Calculated properties

the (10-13) CdI2-type MgI2 surface was studied in r2SCAN+rVV10, where its specific surface energy equals 0.21 J m⁻². Within PBE, the (100) surface of La2Ir [I4/mcm] is found to have a specific surface energy of 0.51 J m⁻². Within r2SCAN+rVV10, the (20-21) Ir3ThSi2 surface [P6/mmm, #191] is found to have a specific surface energy of 2.06 J m⁻². the (021) IrLaSi2 surface [Cmcm, #63] was studied in r2SCAN, where its specific surface energy equals 1.46 J m⁻². Within r2SCAN+rVV10, the (210) vacancy-ordered double perovskite TiK2Cl6 surface [Fm-3m, #225] is found to have a specific surface energy of 0.32 J m⁻². the (110) BaPH surface [P2_1/m, #11] was studied in r2SCAN+rVV10, where its specific surface energy equals 0.42 J m⁻². Within PBE, the (0001) GaPt2Cs surface [R-3m, #166] is found to have a specific surface energy of 0.27 J m⁻². the (111) CuLaS2 surface [P2_1/c, #14] was studied in r2SCAN+rVV10, where its specific surface energy equals 0.77 J m⁻². Within r2SCAN+rVV10, the (100) surface of Cs2SnO2 [P21/c] is found to have a specific surface energy of 0.27 J m⁻². Within r2SCAN, the (110) InZrPt2 surface [Fm-3m, #225] is found to have a specific surface energy of 1.28 J m⁻². the (001) PtPdKGe2 surface [I4mm, #107] (different surface termination) was studied in r2SCAN+rVV10, where its specific surface energy equals 0.73 J m⁻². the (111) tetragonal ThAs2 surface was studied in r2SCAN, where its specific surface energy equals 0.79 J m⁻². Within r2SCAN, the (110) MgNa2F4 surface [I4/mmm, #139] (remark: perhaps lowered by a distortion) is found to have a specific surface energy of 0.52 J m⁻². the (101) L10 HgPd surface was studied in PBE, where its specific surface energy equals 0.69 J m⁻². the (001) BiInAu3 surface [Pm, #6] was studied in r2SCAN+rVV10, where its specific surface energy equals 0.38 J m⁻². Within r2SCAN+rVV10, the (0001) hexagonal GaTe surface is found to have a specific surface energy of 0.12 J m⁻². the (20-3) Th2KC2Te2 surface [C2/m, #12] was studied in r2SCAN+rVV10, where its specific surface energy equals 0.71 J m⁻². The (10-1) surface of CdI [C2/m] was studied in r2SCAN+D4, where its specific surface energy equals 0.17 J m⁻². the (001) V2HfScSi2 surface [I4mm, #107] was studied in r2SCAN, where its specific surface energy equals 1.49 J m⁻². the (001) Pd2CsSb2 surface [I4/mmm, #139] was studied in r2SCAN+rVV10, where its specific surface energy equals 0.39 J m⁻². the (310) W2B surface [I4/mcm, #140] was studied in PBE, where its specific surface energy equals 3.28 J m⁻². the (10-13) 2H-CdI2 surface was studied in r2SCAN+rVV10, where its specific surface energy equals 0.21 J m⁻². Within PBE, the (211) surface of tetragonal Mo2B [I4/mcm] is found to have a specific surface energy of 2.93 J m⁻². the (001) Ag11Sb surface [C2/m, #12] was studied in r2SCAN, where its specific surface energy equals 0.26 J m⁻².